Computed values

We ran DFT (PBEsol) on the band of the antisymmetric Hf-Cl stretch of Cl bonded to Hf (one mode per cell) at the reacting site after the step O-H* + HfCl4 → O-HfCl3* + HCl on Si(100)-(2×1), with one OH and one H on each dimer, and every OH on the same side of the row (1.2 nm² cell) (remark: the product may have lower forms) and found that its mean length of the stretching bonds is 2.338 Å.
When the band of the Si-O stretch of O bonded to In and Si (one mode per cell) at the reacting site after the step O-H* + InMe3 → O-InMe2* + CH4 on OH-terminated α-cristobalite SiO2(101) with 4.9 single Si-OH groups per nm² (A_cell = 1.6 nm²) is calculated with r²SCAN+rVV10 (remark: the product may have lower forms), the mean length of the stretching bonds is 1.593 Å, the Cartesian force constant between the bond's two atoms (along the bond) is 30.6 eV/Å² and the share of the named motion in the band is 74 %.